Computed values

DD-PBE0 on HSE06 geometries predicts that Mo on In's site next to Si on In's site in bixbyite In2O3 (space group Ia-3) (charge +2, spin 1, on the In site with 6 O at a mean 2.19 Å and the In site with 6 O at a mean 2.19 Å, about C1 symmetry, nucleus: In with 6 O at 2.15 to 2.37 Å, 3.3 Å from the atom with the most spin) (remark: the isotropic part lacks core polarization) has an isotropic ¹¹⁵In hyperfine coupling a of 160 MHz and an axial ¹¹⁵In hyperfine coupling b (A∥ = a + 2b) of 1.74 MHz.

optB86b-vdW on r2SCAN geometries gives vacancy-mediated migration of rhodium in cubic cobalt silicide (CoSi₂) (space group Fm-3m) (on the Co sublattice, in a pair with one Co vacancy) (remark: the same calculation in r2SCAN missed its lab check; an upper bound) an activation energy of diffusion at a fixed vacancy concentration of 2.28 eV.

RPBE//rev-vdW-DF2 gives the reaction CC(O)CHC(O)O* → OC(O)CHCO* + C* on Rh(100) (remark: not checked against measurements) a reaction energy (each species adsorbed separately) of -0.64 eV.

RPBE on rescaled rev-vdW-DF2 geometries gives substitutional Br at the Mo site 1.2 Å below the Si-terminated (10-11) surface of hexagonal MoSi₂ (Br moves off-site on relaxation) (remark: the same calculation in rev-vdW-DF2 missed its lab check on pure metals; metastable, as the impurity lies lower away from the site) a substitution energy (Br taken from gaseous HBr minus ½ H2, Mo returned to solid Mo) of 1.64 eV.

r2SCAN+rVV10 gives the band of the Si-S stretch of S bonded to Ge and Si (one mode per cell) at the reacting site after the step S-H* + SiMe3(NMe2) → S-SiMe3* + HNMe2 on SH/H-terminated Ge(100)-(2×1) (one of each per dimer, all SH on the same side of the dimer row) (slab model with a cell area of 1.3 nm²) (remark: the product may have lower forms) a mean length of the stretching bonds of 2.169 Å and a Cartesian force constant between the bond's two atoms (along the bond) of 9.3 eV/Å².

HSE06-D3(BJ)//r2SCAN+rVV10 predicts that the etch step (*O)SiF3 + CH3F(g) → *OCH3 + SiF4(g) (CH3F breaking the last Si-O back bond; once the site has reacted with 1 HF) on (0001)-oriented α-quartz (SiO₂) with surface fluorine at an areal density of 9.7 atoms/nm² (lateral cell size: 1.44 nm²) (remark: one edge is a state of the slab's back) has a theoretical gap of the thin slab with its surface states (before the step) of 7.74 eV, a highest occupied level of the slab (before the step, relative to vacuum) of -10.19 eV and a lowest unoccupied level of the slab (before the step, relative to vacuum) of -2.46 eV.

BEEF-vdW on rev-vdW-DF2 geometries gives an ordered monolayer of the phosphonic acid C4H11O3P (R-PO(OH)2 → RPO3H* + H*, R = butyl, H* on a surface anion) on uncovered (110) surface of TiO₂ with the rutile structure (remark: not checked against measurements; sensitive to the slab's thickness; a small difference, which magnifies errors; at one density or more, not every molecule is bonded to the surface; at one density or more, protons moved, so the layer isn't quite the equation's product) a reaction energy per added molecule (on going from 3.49 to 5.23 per nm², negative if favourable) of -0.6 eV.

DFT-r2SCAN gives a Ga atom (neighbours O at 1.86, 1.91, 2.06 and 2.12 Å; H at 1.58 Å; nearest metal Ga at 3.17 Å; 1.58 Å from the defect) at an O vacancy holding one H (charge -1; as H on metal; the missing O was bonded to 3 Ga; nearest metals Ga at 1.6 Å, Ga at 1.8 Å, Ga at 2.5 Å, Ga at 3.4 Å and Ga at 3.6 Å) in a-In-Ga-O (cation ratio In:Ga = 1:5) (remark: such values missed their lab check; a learned potential made the glass; metals trap two of the electrons, and in HSE06 such forms are almost never as stable as charge +1) a quadrupole coupling C_Q of ⁷¹Ga of -17.7 MHz and a field-gradient asymmetry η of 0.75.

DFT-HSE06 predicts that copper incorporated on the hafnium sublattice in hafnon (HfSiO₄) (charge 0, spin 3/2, about Cs symmetry, nucleus: O with 1 Si at 1.67 Å and 1 Hf at 2.15 Å, 2.88 Å from the atom with the most spin) (remark: a lower, rearranged state exists; the ground state is unsure) has a principal ¹⁷O hyperfine value (smallest in size) of 22.1 MHz, a principal ¹⁷O hyperfine value (middle in size) of 22.4 MHz, a principal ¹⁷O hyperfine value (largest in size) of -95.3 MHz and a core-polarization part of the isotropic ¹⁷O hyperfine coupling of 32.7 MHz.

RPBE ΔSCF on r2SCAN+rVV10 geometries predicts that a surface Si atom (bonded to 4 Ti, and to Hf of the adsorbate; 0.1 Å above the adsorbate-free surface's top heavy atom) beside intact adsorbed HfCp(NMe2)3 on bare C54-TiSi2(001) (coverage 0.64 per nm²) (remark: its lab check passed, but had no case like this; the thin slab distorts; the surface is metastable, as it has a lower form; partly dissociated, with a bond stretched by over 18%; at best metastable, as a reacted form is lower) has a core-level Si 2p3/2 binding energy (from the Fermi level, calibrated to one measured line) of 99.17 eV and a core-level Si 2p3/2 binding-energy shift (relative to the substrate's own line) of 0.09 eV.

rev-vdW-DF2//r2SCAN+rVV10 gives the reaction Hf* + 4 F* + 2 Hacac(g) → Hf vacancy + HfF2(acac)2(g) + 2 HF(g) at a top Hf atom (originally bonded to 6 F) on (-111)-oriented HfF₄ surface (in-plane supercell area: 1.78 nm2) (remark: r2SCAN+rVV10 missed its lab check on which materials etch) an overall reaction energy per atom removed of 2.00 eV.

r2SCAN+rVV10 predicts that CF₂ on fluorinated α-Al₂O₃(1-102) (8.2 terminal and 8.2 bridging F per nm²) (molecular adsorption, coverage 0.82 nm⁻²) (remark: the surface is metastable, as it has a lower form; a bond of the surface opens) has a net Bader charge on the adsorbate of 0.02 e and a vacuum level shift on adsorption of -1.70 eV.

r2SCAN ΔSCF on r2SCAN+rVV10 geometries predicts that a surface Si atom (bonded to 2 Si, and to F and N of the adsorbate; 3.0 Å below the adsorbate-free surface's top heavy atom) beside reacted NF3 (split into N (on Si) and 3 × F (on Si)) on NH₂/H-terminated Si(100)-(2×1) (one of each per dimer, all NH₂ on the same side of the dimer row) (areal coverage of 0.85 per square nanometer) (remark: other products may be lower) has a core-level Si 2p3/2 binding energy (from the vacuum level of the adsorbate-free surface, calibrated to one measured line) of 105.01 eV, a core-level Si 2p3/2 binding-energy shift (relative to the substrate's own line) of 1.77 eV, an initial-state part of the Si 2p3/2 shift (relative to the substrate's own line) of 1.15 eV and a final-state (screening) part of the Si 2p3/2 shift (relative to the substrate's own line) of 0.62 eV.

r2SCAN+rVV10 predicts that the removal of one surface atom as GeH2(g) on initially bare Si0.5Ge0.5(100), with buckled dimers (p(2×2)), after adsorbing 13.1 H per nm² (1.23 nm² cell) (remark: not checked against measurements; a rebuilt layer, which a real surface needn't reach; an upper bound; one random arrangement of the alloy) has a removal energy (at the easiest site found, with any ligands taken from the surface) of 3.17 eV.

LAK on r2SCAN geometries predicts that a Zn atom (bonded to 5 O; 3.02 Å from the defect) at interstitial H (charge -1; as a hydroxyl; nearest metals Zn at 2.5 Å, Zn at 2.6 Å, Zn at 2.6 Å, In at 2.7 Å and In at 2.7 Å) in a-In-Zn-O (cation ratio In:Zn = 1:2) (remark: such values missed their lab check; a learned potential made the glass; it may ionize in a larger cell; metals trap two of the electrons, and in HSE06 such forms are almost never as stable as charge +1; includes a lasting rearrangement of the glass) has a quadrupole coupling C_Q of ⁶⁷Zn of 12.4 MHz.

harmonic transition-state theory on r2SCAN+rVV10//rev-vdW-DF2 predicts that CH₃C(CH₃)N* → CH₃C(CH₂)N* + H* on Al/Cu-terminated θ-CuAl₂(101) (remark: the same calculation in rev-vdW-DF2 missed its lab check on barriers) has a log10 of the forward rate constant in s⁻¹ (200 °C) of 2.1, a log10 of the forward rate constant in s⁻¹ (300 °C) of 3.8, a log10 of the forward rate constant in s⁻¹ (400 °C) of 5.0 and a log10 of the backward rate constant in s⁻¹ (300 °C, per site at unit coverages) of 5.8.

DD-PBE0 on HSE06 geometries gives the oxygen vacancy next to silicon incorporated on the hafnium sublattice in o-HfO₂ (space group Pca2₁) (charge -1, spin 1/2, on the O site with 3 Hf at a mean 2.10 Å, about C1 symmetry, nucleus: Hf with 7 O at 2.07 to 2.26 Å, 3.15 Å from the atom with the most spin) (remark: the electron may be partly the host's own; the isotropic part lacks core polarization) an isotropic ¹⁷⁷Hf hyperfine coupling a of -2.29 MHz and an axial ¹⁷⁷Hf hyperfine coupling b (A∥ = a + 2b) of 2.16 MHz.

rev-vdW-DF2//r2SCAN+rVV10 gives a rearranged bare (010)-oriented beta-Ga₂O₃ surface that has adsorbed 7.3 × 10¹⁴ HBr molecules/cm² (in-plane supercell area: 1.37 nm2) (remark: a rebuilt layer, which a real surface needn't reach) a shift of the vacuum level from the unmodified surface (against the potential deep in the slab) of -0.11 eV.

RPBE//r2SCAN+rVV10 predicts that the reaction Sb(CH3)3(g) → Sb(CH3)2* + CH3* (dissociative adsorption; Sb(CH3)2 goes to the Sb atom and CH3 to the Al atom) at two bonded surface atoms (bare Al and bare Sb) on adsorbate-free AlSb(110) (1.61 nm² simulation cell) (remark: not checked against measurements) has an adsorption energy before reaction (negative if bound) of -0.32 eV and a reaction energy (from the separated reactants to the product) of -0.66 eV.

ωB97M-V//ωB97X-D3(BJ) gives the gas-phase dissociative electron attachment e⁻ + BMe2(NiPr2) → BMe2 + NiPr2⁻ (remark: not checked against measurements) a thermochemical threshold energy at 0 K of 4.42 eV.

DFT-r2SCAN gives a Ga atom (bonded to 4 O; to 5 O without the defect; 2.47 Å from the defect) at interstitial H (charge -1; as a hydroxyl; nearest metals Ga at 2.4 Å, Ga at 2.5 Å, Ga at 2.5 Å, In at 2.9 Å and Ga at 3.2 Å) in a-In-Ga-O (cation ratio In:Ga = 1:2) (remark: not checked against measurements; a learned potential made the glass; metals trap two of the electrons, and in HSE06 such forms are almost never as stable as charge +1; without the cell's charged background, about 0.2 eV higher per unit of positive charge; with the core hole its sign may differ) an initial-state Ga 1s binding-energy shift (relative to its element's mean in the defect-free film) of 0.30 eV and an initial-state Ga 1s binding-energy shift (relative to the same atom without the defect) of -0.07 eV.

DFT-r2SCAN predicts that an O atom (bonded to 2 In, 1 Ga and 1 Zn; to 3 In and 1 Zn without the defect; 2.38 Å from the defect) at an O vacancy holding two H (charge +2; as one H on metal and a hydroxyl; the missing O was bonded to 2 In and 1 Ga; nearest metals Ga at 1.8 Å, In at 2.3 Å, In at 2.4 Å, Zn at 3.4 Å and Zn at 3.7 Å) in a-InGaZnO (In:Ga:Zn = 5:1:6) (remark: such values missed their lab check; a learned potential made the glass) has a quadrupole coupling C_Q of ¹⁷O of -2.71 MHz and a field-gradient asymmetry η of 0.40.

HSE06 on r2SCAN geometries gives an O atom (bonded to 3 Ga; 3.43 Å from the defect) at an O vacancy holding one H (charge +1; as H on metal; the missing O was bonded to 2 Ga and 1 Zn; nearest metals Ga at 1.7 Å, Ga at 2.2 Å, Zn at 2.7 Å, Ga at 2.9 Å and Ga at 3.5 Å) in amorphous In-Ga-Zn oxide (In:Ga:Zn = 1:4:1) (remark: such values missed their lab check; a learned potential made the glass) a quadrupole coupling C_Q of ¹⁷O of 5.22 MHz.

r2SCAN ΔSCF on r2SCAN+rVV10 geometries predicts that a surface Mo atom (bonded to H and 10 Mo; level with the adsorbate-free surface's top heavy atom; one of 2 alike) beside reacted AlH3(NMe3) (split into C3H11AlN (on Mo) and H (on Mo)) on adsorbate-free Mo (110) facet (areal coverage of 0.89 per square nanometer) (remark: its lab check passed, but had no case like this; other products may be lower) has a core-level Mo 3d5/2 binding energy (from the Fermi level, calibrated to one measured line) of 227.73 eV, a core-level Mo 3d5/2 binding-energy shift (relative to the substrate's own line) of -0.17 eV, an initial-state part of the Mo 3d5/2 shift (relative to the substrate's own line) of -0.02 eV and a final-state (screening) part of the Mo 3d5/2 shift (relative to the substrate's own line) of -0.15 eV.